Calculated properties

Within r²SCAN, an ordered alloy with Al on 1 of 4 Ga sites in GaN (P63mc) (wurtzite structure, neutral Ga3AlN4 cell of symmetry P3m1, Al fills whole (0001) planes, in tension along [0001], other stresses relaxed) is found to have a deformation energy ΔE at 1% strain in tension of 1.2 meV/atom, a deformation energy ΔE at 2.5% strain in tension of 7.8 meV/atom, a deformation energy ΔE at 5% strain in tension of 30.9 meV/atom, a deformation energy ΔE at 7.5% strain in tension of 68.1 meV/atom, a deformation energy ΔE at 10% strain in tension of 117.1 meV/atom and a deformation energy ΔE at 12.5% strain in tension of 174.6 meV/atom.

Within r²SCAN, a Zn atom (bonded to 4 O; 3.46 Å from the defect) at an O vacancy (charge +2; the missing O was bonded to 2 In and 2 Zn; nearest metals Zn at 2.2 Å, In at 2.4 Å, In at 2.4 Å, Ga at 3.0 Å and Zn at 3.5 Å) in amorphous InGaZnO₄ (remark: not checked against measurements; a learned potential made the glass; includes a lasting rearrangement of the glass; without the cell's charged background, about 0.2 eV higher per unit of positive charge; with the core hole its sign may differ) is found to have an initial-state ΔBE(Zn 1s) vs. the Zn mean in the defect-free film of 0.27 eV and a Zn 1s binding energy shift without final-state effects, relative to the same atom in the absence of the defect of -0.08 eV.